{"formula": "GaS/GaS bilayer at 0° twist with its top layer translated halfway from AbbA BccB to AbbA CaaC registry", "case": "bottom-up stacking notation, uppercase anions, clamped-ion calculation in an external out-of-plane field D/ε0 (up is positive)", "xc": "LDA", "remark": "not checked against measurements", "energy relative to AbbA BccB stacking at 2 V/nm [meV per unit cell]": 12.98}